Sr2Ni4ZnGe3 in P-4m2 was studied in r2SCAN, where its mean atoms-in-molecules (AIM) charge on Sr equals 1.36 e, its mean atoms-in-molecules (AIM) charge on Ni equals -0.39 e, its mean atoms-in-molecules (AIM) charge on Zn equals 0.06 e and its mean atoms-in-molecules (AIM) charge on Ge equals -0.40 e.